Simulation summary

- WNi₃Zn₂ intermetallic [P4/mmm]: PET-OMat-S (machine-learned potential) G_VRH 77.10 GPa, Hill Young's modulus E_H 201.4 GPa, elastic constant C11 283.9 GPa, elastic constant C12 112.6 GPa, elastic constant C13 142.2 GPa, elastic constant C33 206.3 GPa
- GaSbSi [P3̄m1]: HSE06 G_VRH 41.94 GPa, Hill Young's modulus E_H 103.0 GPa, elastic constant C11 119.5 GPa, elastic constant C12 34.74 GPa, elastic constant C13 29.03 GPa, elastic constant C33 144.7 GPa
- MgCdHgSe₃ (magnesium cadmium mercury selenide) [Imm2]: PET-MAD-S 1.6 (machine-learned potential) G_VRH 15.62 GPa, Hill Young's modulus E_H 42.19 GPa, Poisson's ratio ν_H in the Hill approximation 0.351, longitudinal sound speed in the polycrystalline material 3.476 km/s, speed of sound (shear waves, polycrystal) 1.667 km/s, elastic-constant Debye temperature T_D 183.2 K
- HfZrAl [P63/mmc]: PET-OMat-S (machine-learned potential) G_VRH 61.69 GPa, Hill Young's modulus E_H 153.6 GPa, elastic constant C11 193.7 GPa, elastic constant C12 90.33 GPa, elastic constant C13 35.08 GPa, elastic constant C33 200.1 GPa
- Ca4Mg2SSe5 [C2/m]: PET-OMat-S+D3(BJ) (machine-learned potential) G_VRH 36.95 GPa, Hill Young's modulus E_H 91.23 GPa, Γ-point frequency of the computational cell's topmost phonon branch 285.6 cm⁻¹, ΔH_mix relative to Mg₆SSe₅ (C2/m) and Ca₆SSe₅ (C2/m) 28.69 meV per atom, Poisson's ratio ν_H in the Hill approximation 0.234, longitudinal sound speed in the polycrystalline material 5.293 km/s
- F₄LaO₄Y₃ [I4mm]: SevenNet-l3i5+D3(BJ) (machine-learned potential) G_VRH 43.38 GPa, Hill Young's modulus E_H 116.1 GPa, Γ-point frequency of the computational cell's topmost phonon branch 594.9 cm⁻¹, Poisson's ratio ν_H in the Hill approximation 0.338, longitudinal sound speed in the polycrystalline material 5.774 km/s, speed of sound (shear waves, polycrystal) 2.855 km/s
- ordered Ga₀.₂Al₀.₈As₀.₆Sb₀.₄ [R3m]: PET-OMat-S (machine-learned potential) G_VRH 33.59 GPa, Hill Young's modulus E_H 84.29 GPa, elastic constant C11 106.8 GPa, elastic constant C12 33.96 GPa, elastic constant C13 29.17 GPa, elastic constant C33 117.2 GPa
- MgAgInSn [P3m1]: PET-MAD-S 1.6 (machine-learned potential) G_VRH 18.27 GPa, Hill Young's modulus E_H 48.61 GPa, elastic constant C11 65.33 GPa, elastic constant C12 41.82 GPa, elastic constant C13 24.81 GPa, elastic constant C33 121.0 GPa
- α-silver aluminium oxide: PBEsol G_VRH 63.69 GPa, Hill Young's modulus E_H 170.0 GPa, elastic constant C11 303.0 GPa, elastic constant C12 86.79 GPa, elastic constant C13 73.79 GPa
- CaMg₃Te₄ (calcium magnesium telluride) [Pm3̄m]: LDA G_VRH 31.89 GPa, Hill Young's modulus E_H 78.98 GPa, Γ-point frequency of the computational cell's topmost phonon branch 225.7 cm⁻¹, Poisson's ratio ν_H in the Hill approximation 0.238, longitudinal sound speed in the polycrystalline material 4.355 km/s, speed of sound (shear waves, polycrystal) 2.553 km/s
- Mn₂CuMoO₆ (manganese copper molybdenum oxide) [R3]: MACE-MPA-0 (machine-learned potential) G_VRH 22.46 GPa, Hill Young's modulus E_H 61.69 GPa, elastic constant C11 150.9 GPa, elastic constant C12 96.03 GPa, elastic constant C13 43.97 GPa, elastic constant C33 98.95 GPa
- Mg₂O₅SScW [P1]: PET-OMAD-S (machine-learned potential) G_VRH 53.52 GPa, Hill Young's modulus E_H 142.6 GPa, Γ-point frequency of the computational cell's topmost phonon branch 702.3 cm⁻¹, ΔH_mix relative to Mg₂ScWO₆ (R3) and Mg₂ScWS₆ (R3) 65.08 meV per atom, Poisson's ratio ν_H in the Hill approximation 0.332, longitudinal sound speed in the polycrystalline material 6.347 km/s
- BaGaAlTe₄ (barium gallium aluminum telluride) [P4/nbm]: PET-OMat-S+D3(BJ) (machine-learned potential) G_VRH 14.74 GPa, Hill Young's modulus E_H 36.74 GPa, elastic constant C11 37.90 GPa, elastic constant C12 15.35 GPa, elastic constant C13 14.43 GPa, elastic constant C33 55.83 GPa
- AlZr₂Ti intermetallic [P4/mmm]: EAM (force field) G_VRH 22.36 GPa, Hill Young's modulus E_H 61.80 GPa, elastic constant C11 136.8 GPa, elastic constant C12 57.63 GPa, elastic constant C13 82.12 GPa, elastic constant C33 86.44 GPa
- CsIO₆Ti [P312]: MACE-MPA-0+D3(BJ) (machine-learned potential) G_VRH 17.85 GPa, Hill Young's modulus E_H 47.66 GPa, elastic constant C11 123.2 GPa, elastic constant C12 65.77 GPa, elastic constant C13 15.19 GPa, elastic constant C33 54.69 GPa
- Ge₂O₉Si₂Sn [C2]: PBEsol G_VRH 39.96 GPa, Hill Young's modulus E_H 106.6 GPa, Γ-point frequency of the computational cell's topmost phonon branch 1059 cm⁻¹, ΔH_mix relative to SnGe₄O₉ (C2) and SnSi₄O₉ (C2) -12.22 meV per atom, Poisson's ratio ν_H in the Hill approximation 0.334, longitudinal sound speed in the polycrystalline material 5.902 km/s